- Ag5AuZn6(100) surface (C2/m, no. 12), 6.8 Å film: DFT-HSE06 calculated bandgap energy 0.00 eV
- NiPdPtSi2 (Pmc21, no. 26): DFT-HSE06 calculated bandgap energy 0.00 eV
- Nb2Te3 (C2/m), (100) surface, 12.4 Å film: DFT-r2SCAN calculated bandgap energy 0.00 eV
- CoGaGe (F-43m, no. 216): BEEF-vdW calculated bandgap energy 0.00 eV
- Cs2I6KNa3 (Cm, no. 8): DFT-r2SCAN calculated bandgap energy 4.17 eV
- CuZn8(110) surface (I4/mmm, no. 139), 11.4 Å film: HSE12s calculated bandgap energy 0.00 eV
- ordered In0.5GaAl0.5S3(001) surface (C2/c, no. 15), 12.4 Å film: DFT-r2SCAN calculated bandgap energy 1.95 eV
- Fr4NaLi3Te4 (I-42m): DFT-HSE06 calculated bandgap energy 2.56 eV
- Co2SnZr2(100) surface (P4/mbm, no. 127), 3.5 Å film: HSEsol calculated bandgap energy 0.00 eV
- CaRuGa2 (R-3m), (11-20) surface, 8.4 Å film: DFT-HSE06 calculated bandgap energy 0.00 eV
- Ti3Al (P63/mmc), (10-10) surface, 4.9 Å film: MGGAC calculated bandgap energy 0.00 eV; vs expt.: bulk Ti3Al (P63/mmc): band gap = 0 eV (metallic, no gap)
- AsHfPd(10-10) surface (P-62m, no. 189), 11.5 Å film: DFT-HSE06 calculated bandgap energy 0.00 eV
- Cd3SSeTe (Imm2), (100) surface, 4.4 Å film: HSE06@PBE calculated bandgap energy 2.37 eV
- HfZrMo (I4mm), (100) surface, 5.0 Å film: HSEsol calculated bandgap energy 0.00 eV
- AsLi2S2Se2Tl (Fmm2, no. 42): SCAN0 calculated bandgap energy 3.03 eV
- CrFe3Sb4 (P-3m1): TM calculated bandgap energy 0.00 eV
- CoHf2Ni6, (001) thin film, about 12 Å thick (on the ordered crystal's own axes): DFT-r2SCAN calculated bandgap energy 0.00 eV
- AlCa2F8(100) surface (C2/m, no. 12), 4.4 Å film: r2SCAN+D3(BJ)-ATM calculated bandgap energy 0.00 eV
- InScZr4(010) surface (Cmmm, no. 65), 7.1 Å film: HISS calculated bandgap energy 0.00 eV
- Ga6SeTe5 (Cm, no. 8): HSEsol calculated bandgap energy 1.49 eV
- Au2S4SnSr (I222, no. 23): DFT-HSE06 calculated bandgap energy 1.85 eV
- CaMgAu2 (P4/mmm), (110) surface, 4.8 Å film: DFT-HSE06 calculated bandgap energy 0.00 eV
- KO5RuSr2(010) surface (Immm, no. 71), 12.2 Å film: DFT-PBEsol (remark: not the ground state) calculated bandgap energy 0.00 eV
- Ca3In3Pt2(10-10) surface (P-62m, no. 189), 19.1 Å film: HSEsol calculated bandgap energy 0.00 eV
- Ta5Nb2, (101) film, about 10 Å thick ({710} on the underlying cubic axes), with Ti for the outermost Ta: DFT-HSE06 calculated bandgap energy 0.00 eV
- chalcopyrite In0.5Ga0.5Sb(110) surface, 13.4 Å film: DFT-r2SCAN calculated bandgap energy 0.77 eV; vs expt.: bulk In0.5Ga0.5Sb (alloy, F-43m): band gap = 0.43 eV
- BiBr6CsGe(11-20) surface (P312, no. 149), 7.3 Å film: HSE12s calculated bandgap energy 3.52 eV
- B2F8Mg (C2/m, no. 12), two-dimensional structure, 2 layers: DFT (LDA) calculated bandgap energy 7.81 eV
- Au7Ga2Zn2(010) surface (Imm2, no. 44), 18.5 Å film: DFT-HSE06 calculated bandgap energy 0.00 eV
- Cu4Hf3Si2(10-10) surface (P-62m, no. 189), 10.8 Å film: DFT-HSE06 calculated bandgap energy 0.00 eV
- AsBaO6Sb(11-20) surface (P312, no. 149), 10.3 Å film: DFT-r2SCAN calculated bandgap energy 3.15 eV
- AlFeMnMo (F-43m, no. 216): PBEsol+DMFT calculated bandgap energy 0.00 eV